Simulation summary

Compound; Symmetry; Case; Functional; Remark; Net magnetic moment [μB/atom]; measured
cubic TiFeNiAl; F-43m, cubic; -; mBEEF; -; 0.2; -
tetragonal CoNiHg2; P4/mmm, tetragonal; -; DFT-LDA; "not the ground state; doubtful: it relaxed to a cell whose proportions differ from the given one's by over 8%"; 0.0; -
cubic Cs2KMoBr6; Fm-3m, cubic; in the unit cell of Cs2KMoCl6; PBEsol+SOC; -; 0.3; -
orthorhombic TiAg; Pmma, orthorhombic; -; DFT-LDA; -; 0.2; -
rhombohedral Li2RuBr6; R-3, rhombohedral; -; r2SCAN+rVV10; -; 0.2; -
AlB2-type MnB2; P6/mmm; -; vdW-DF; -; 0.0; saturation moment per atom 0.19 μB (per Mn atom, corrected for Mn3B4 impurity)
cubic MnIrCoPb; F-43m, cubic; pressure: 12 GPa; DFT-LDA; -; 1.3; -
Zr2VS2Se4; P3m1; -; r2SCAN+D3(BJ); -; 0.1; -
orthorhombic Fe3Ga; Immm, orthorhombic; -; LDA (VWN); -; 1.7; -
tetragonal La6MnZnN2; I4/mmm, tetragonal; -; r2SCAN meta-GGA; -; 0.2; -
orthorhombic Fe6Co2NiSi3; Imm2, orthorhombic; -; HSE06 hybrid DFT; -; 1.5; -
rhombohedral CaFeBiHfO6; R3, rhombohedral; -; r2SCAN+rVV10; not the ground state; 0.5; -
trigonal Fe2Co3Ge; P-3m1, trigonal; ε = -3% along [0001], all other strain components zero; WC; -; 1.6; -
monoclinic MgVI4; P2/m, monoclinic; -; HLE17; -; 0.5; -
orthorhombic V2TiMoS8; Pmm2, orthorhombic; -; rVV10; -; 0.1; -
hexagonal VSe (vanadium monoselenide); P63/mmc, hexagonal; +2% [0001] uniaxial strain; r2SCAN-L; not the ground state; 1.5; -